Calculated properties

Ba2S3 (I41md); HSE06 with spin-orbit coupling where it matters, at 300 K; valence-band DOS effective mass md* from HSE06 4.12 m₀
BeCdSn2P4 (I-4); HSE06 with spin-orbit coupling where it matters, at 300 K; valence-band DOS effective mass md* from HSE06 0.47 m₀